γ-CuI by r²SCAN -> calculated E<sub>g</sub> 1.62 eV; vs lab value: band gap = 3.1 eV (γ, direct)